Simulation summary

We ran r2SCAN meta-GGA on TiS (P63/mmc) and found that its total magnetic moment per atom is 0.00 μB per atom.
When tetragonal LiCu2TaTe4 (I-42m) is calculated with r2SCAN+rVV10, the ρ_calc is 6.43 g/cm³, the energy above the convex hull of competing phases is 48 meV/atom and the atomization energy per atom is 3.95 eV per atom.
We ran r2SCAN meta-GGA on tetragonal BaNdMn2O5 (P4/mmm) (remark: 4f moments left out) and found that its max. atomic moment is 3.54 Bohr magnetons, its μ_0M_s is 0.00 T, its magnitude of the spin polarisation P at the Fermi energy is 0.0 % and its energy gain of the FM state over the most stable alternative spin configuration is -135 meV per magnetic atom.
When orthorhombic YGe3 (Cmcm) is calculated with r2SCAN meta-GGA, the ρ_calc is 6.16 g/cm³, the energy above the convex hull of competing phases is 43 meV/atom, the atomization energy per atom is 4.41 eV per atom and the electronic density of states at the Fermi level N(E_F) is 0.30 per eV per atom.